Simulation summary

crystal	method	remark	result
cyclo[CCH(O)CH2CH2CCHCH2CH2] adsorbed on Rh(211)	RPBE//rev-vdW-DF2	the same calculation in rev-vdW-DF2 missed its lab check	formation energy w.r.t. H2O(g) + CH4(g) + H2(g) 10.61 eV
Mo(HBr)NBr2 adsorbed on the Mo/N-terminated (001) surface of β-Mo2N	optB88-vdW//rev-vdW-DF2	the same calculation in rev-vdW-DF2 missed its lab check; a bond is so stretched that an adsorbate may be little more than its pieces; some starts fell apart, so it may be short-lived	formation energy (reference phases: Mo(s), HBr(g), NH3(g), H2(g)) -3.97 eV